Computed values

We ran transition-state theory on r2SCAN+rVV10 on the reaction O-H* + WF6 → O-WF5* + HF at a full inhibitor layer of acetic acid (bound by AcOH + OH* → C2H3O2* + H2O; 5.4 per nm²) on amorphous Al2O3 with 7.2×10¹⁴ OH/cm² (1.11 nm² cell, gas at 10 Pa) (remark: not checked against measurements; an unconfirmed saddle; one patch of a glass that a learned potential made; the reference layer relaxed to a lower form; the slab has a lower form; with estimated vibrations) and found that its Arrhenius activation energy Ea with the adsorbed state as initial state, T = 400 °C is 2.47 eV, its base-10 logarithm of the Arrhenius A factor for reaction from the adsorbed precursor state in s⁻¹ at 400 °C is 13.3, its log10 of the rate constant from the adsorbed state in s⁻¹ at 400 °C is -5.2 and its log10 of the reactive sticking probability at 400 °C is -19.6. We ran transition-state theory on optB88-vdW//r2SCAN+rVV10 on the reaction HfCl4 → HfCl3* + Cl* at a full inhibitor layer of benzenethiol (bound by PhSH → C6H5* + S* + ½ H2; 2.0 per nm²) on clean W(110) (1.48 nm² cell, gas at 10 Pa) (remark: not checked against measurements; with estimated vibrations) and found that its Arrhenius activation energy Ea with the adsorbed state as initial state, T = 250 °C is 0.29 eV, its log10 of the rate constant from the adsorbed state in s⁻¹ at 250 °C is 10.3, its log10 of the reverse rate constant in s⁻¹ at 250 °C is 12.3 and its base-10 logarithm of the per-site forward rate in s⁻¹ at 250 °C, assuming no reverse reaction is 4.1. When the reaction Mo(NtBu)2(NMe2)2 → Mo(NtBu)2(NMe2)* + NMe2* (Mo(NtBu)2(NMe2)2 = bis(tert-butylimido)bis(dimethylamido)molybdenum) at a full inhibitor layer of butylphosphonic acid (bound by BuPO3H2 → PC4H10O3* + ½ H2; 5.6 per nm²) on clean TiN(100) (1.78 nm² cell, gas at 10 Pa) is calculated with transition-state theory on rev-vdW-DF2//r2SCAN+rVV10 (remark: not checked against measurements; a surface atom is drawn up, over an unknown barrier; from a constrained structure, not a true saddle; its electronic state is in doubt; the inhibitors move aside, over an unknown barrier; with estimated vibrations), the Arrhenius activation energy Ea with the adsorbed state as initial state, T = 250 °C is 9.64 eV, the log10 of the rate constant from the adsorbed state in s⁻¹ at 250 °C is -84.3 and the log10 of the reactive sticking probability at 250 °C is -100.1. We ran transition-state theory on optB88-vdW//r2SCAN+rVV10 on the reaction W(CO)6 → W(CO)5* + CO at a full inhibitor layer of (dimethylamino)trimethylsilane (bound by SiMe3(NMe2) + H* → SiC3H9* + C2H7N; 2.8 per nm²) on amorphous SiO2 with 4.1 OH per nm² (1.45 nm² cell, gas at 10 Pa) (remark: not checked against measurements; an unconfirmed saddle; one patch of a glass that a learned potential made; the slab has a lower form; with estimated vibrations) and found that its Arrhenius activation energy Ea with the adsorbed state as initial state, T = 250 °C is 2.09 eV, its log10 of the rate constant from the adsorbed state in s⁻¹ at 250 °C is -8.1, its log10 of the reverse rate constant in s⁻¹ at 250 °C is 8.2 and its log10 of the reactive sticking probability at 250 °C is -18.6. When the reaction aniline → NHPh* + H* (by N-H scission, opening one of the surface's Si-N bonds) on a-Si3N4 slab terminated by NH2 (4.3 nm⁻²) and NH (4.3 nm⁻²) (1.16 nm² cell, gas at 10 Pa) is calculated with transition-state theory on HSE06-D3(BJ)//r2SCAN+rVV10 (remark: r2SCAN+rVV10 missed its lab check on sticking probabilities; its edge-sharing tetrahedra may be unusually reactive; one patch of a glass that a learned potential made; the adsorbed and transition states count from slightly different forms of the surface; the slab has a lower form), the Arrhenius activation energy Ea with the adsorbed state as initial state, T = 250 °C is 1.48 eV, the log10 of the rate constant from the adsorbed state in s⁻¹ at 250 °C is -2.4 and the base-10 logarithm of the per-site forward rate in s⁻¹ at 250 °C, assuming no reverse reaction is -6.7. When the reaction O-H* + Ru(tmm)(CO)3 → O-Ru(CO)3(tmm·H)* (Ru(tmm)(CO)3 = tricarbonyl(trimethylenemethane)ruthenium) on hydroxylated m-ZrO2(-111) slab carrying 4.5 bridging OH per nm² (1.33 nm² cell, gas at 10 Pa) is calculated with transition-state theory on rev-vdW-DF2//r2SCAN+rVV10 (remark: this method missed its lab check on sticking probabilities; a lower path may exist; with estimated vibrations), the Arrhenius activation energy Ea with the adsorbed state as initial state, T = 250 °C is 0.93 eV, the log10 of the rate constant from the adsorbed state in s⁻¹ at 250 °C is 4.1, the log10 of the reverse rate constant in s⁻¹ at 250 °C is 5.6 and the base-10 logarithm of the per-site forward rate in s⁻¹ at 250 °C, assuming no reverse reaction is -4.6. We ran transition-state theory on r2SCAN+rVV10 on the reaction O-H* + BCl3 → O-BCl2* + HCl on amorphous HfO2 with 6.7×10¹⁴ OH/cm² (1.19 nm² cell, gas at 10 Pa) (remark: this method missed its lab check on sticking probabilities; includes a surface proton's move; one patch of a glass that a learned potential made; the products lie above the transition state; the saddle covers only an earlier part of the step; with estimated vibrations) and found that its Arrhenius activation energy Ea with the adsorbed state as initial state, T = 250 °C is 0.31 eV, its base-10 logarithm of the Arrhenius A factor for reaction from the adsorbed precursor state in s⁻¹ at 250 °C is 13.2 and its log10 of the rate constant from the adsorbed state in s⁻¹ at 250 °C is 10.2. When the reaction C5H13O2Si* + H2 → C5H14O2Si + H* at a full inhibitor layer of trimethoxy(propyl)silane (bound by Si(nPr)(OMe)3 + H* → SiC5H13O2* + CH4O; 1.6 per nm²) on amorphous Ta2O5 with 4.7×10¹⁴ OH/cm² (1.27 nm² cell, gas at 10 Pa) is calculated with transition-state theory on ωB97M-V//r2SCAN+rVV10 (remark: r2SCAN+rVV10 missed its lab check on layers' densities and losses; one patch of a glass that a learned potential made; the slab has a lower form), the Arrhenius activation energy Ea with the adsorbed state as initial state, T = 250 °C is 2.51 eV, the log10 of the rate constant from the adsorbed state in s⁻¹ at 250 °C is -12.9, the log10 of the reverse rate constant in s⁻¹ at 250 °C is 1.8, the Arrhenius activation energy of the gaseous product's desorption step, 250 °C is 1.15 eV, the log10(k_des/s⁻¹) of the gaseous product at 250 °C is 8.1 and the log10 of the reactive sticking probability at 250 °C is -26.6. When the reaction HfCp(NMe2)3 → C11H22HfN3* + H* (by C-H scission; HfCp(NMe2)3 = (cyclopentadienyl)tris(dimethylamido)hafnium) at a full inhibitor layer of benzaldehyde (bound by benzaldehyde → C7H5O* + ½ H2; 2.5 per nm²), less one molecule per cell, on clean Ru(0001) (1.57 nm² cell, gas at 10 Pa) is calculated with transition-state theory on r2SCAN+rVV10 (remark: not checked against measurements; an unconfirmed saddle; with estimated vibrations), the Arrhenius activation energy Ea with the adsorbed state as initial state, T = 250 °C is 0.46 eV, the base-10 logarithm of the Arrhenius A factor for reaction from the adsorbed precursor state in s⁻¹ at 250 °C is 8.4, the log10 of the rate constant from the adsorbed state in s⁻¹ at 250 °C is 3.9, the log10 of the reverse rate constant in s⁻¹ at 250 °C is 7.9 and the log10 of the reactive sticking probability at 250 °C is -4.7. We ran transition-state theory on rev-vdW-DF2//r2SCAN+rVV10 on the reaction O-H* + SiCl4 → O-SiCl3* + HCl on amorphous Si2N2O with 1.7 NH2, 3.4 OH and 3.4 NH per nm² (1.18 nm² cell, gas at 10 Pa) (remark: this method missed its lab check on sticking probabilities; its edge-sharing tetrahedra may be unusually reactive; one patch of a glass that a learned potential made; the slab has a lower form; with estimated vibrations) and found that its Arrhenius activation energy Ea with the adsorbed state as initial state, T = 250 °C is 0.48 eV, its log10 of the rate constant from the adsorbed state in s⁻¹ at 250 °C is 6.5, its log10 of the reverse rate constant in s⁻¹ at 250 °C is 6.5 and its log10 of the reactive sticking probability at 250 °C is -6.5. When the reaction MoO2Cl2 → MoOCl2* + O* at a full inhibitor layer of pyrrole (bound by pyrrole → C4H4N* + ½ H2; 4.6 per nm²) on bare Mo(110) (1.54 nm² cell, gas at 10 Pa) is calculated with transition-state theory on r2SCAN+rVV10 (remark: not checked against measurements; from a constrained structure, not a true saddle; the adsorbed precursor is ionized, so this holds only at about one per cell; the inhibitors move aside, over an unknown barrier; the top may be a constrained point on the way into the layer; with estimated vibrations), the Arrhenius activation energy Ea with the adsorbed state as initial state, T = 400 °C is 0.31 eV, the base-10 logarithm of the Arrhenius A factor for reaction from the adsorbed precursor state in s⁻¹ at 400 °C is 11.8, the log10 of the rate constant from the adsorbed state in s⁻¹ at 400 °C is 9.5 and the base-10 logarithm of the per-site forward rate in s⁻¹ at 400 °C, assuming no reverse reaction is 2.2. We ran transition-state theory on rev-vdW-DF2//r2SCAN+rVV10 on the reaction Hf(NMe2)4 → C8H23HfN4* + H* (by C-H scission; Hf(NMe2)4 = tetrakis(dimethylamido)hafnium) at a full inhibitor layer of iodoethane (bound by EtI → C2H5* + I*; 2.7 per nm²), less one molecule per cell, on bare Cu(111) (1.48 nm² cell, gas at 10 Pa) (remark: not checked against measurements; an unconfirmed saddle; with estimated vibrations) and found that its Arrhenius activation energy Ea with the adsorbed state as initial state, T = 250 °C is 0.71 eV, its log10 of the rate constant from the adsorbed state in s⁻¹ at 250 °C is 3.0, its log10 of the reverse rate constant in s⁻¹ at 250 °C is 12.0 and its log10 of the reactive sticking probability at 250 °C is -8.4. When the reaction O-H* + MoCl5 → O-MoCl4* + HCl at a full inhibitor layer of (dimethylamino)trimethylsilane (bound by SiMe3(NMe2) + H* → SiC3H9* + C2H7N; 2.8 per nm²), less one molecule per cell, on Cu2O(100) with 5.6 bridging OH per nm² (a model of copper's native oxide) (1.43 nm² cell, gas at 10 Pa) is calculated with transition-state theory on HSE06-D3(BJ)//r2SCAN+rVV10 (remark: not checked against measurements; its electronic state is in doubt; with estimated vibrations), the Arrhenius activation energy Ea with the adsorbed state as initial state, T = 400 °C is 1.01 eV, the log10 of the rate constant from the adsorbed state in s⁻¹ at 400 °C is 5.3, the log10 of the reverse rate constant in s⁻¹ at 400 °C is 8.7 and the log10 of the reactive sticking probability at 400 °C is 0.0. When the reaction O-H* + Ti(NMe2)4 → O-Ti(NMe2)3* + HNMe2 (Ti(NMe2)4 = tetrakis(dimethylamido)titanium) at a full inhibitor layer of acetic acid (bound by AcOH + OH* → C2H3O2* + H2O; 4.1 per nm²), less one molecule per cell, on amorphous TiO2 with 4.1 OH per nm² (1.46 nm² cell, gas at 10 Pa) is calculated with transition-state theory on rev-vdW-DF2//r2SCAN+rVV10 (remark: not checked against measurements; from a constrained structure, not a true saddle; one patch of a glass that a learned potential made; with estimated vibrations), the Arrhenius activation energy Ea with the adsorbed state as initial state, T = 250 °C is 0.16 eV, the log10 of the rate constant from the adsorbed state in s⁻¹ at 250 °C is 6.1, the log10 of the reverse rate constant in s⁻¹ at 250 °C is -1.3 and the log10 of the reactive sticking probability at 250 °C is -6.8.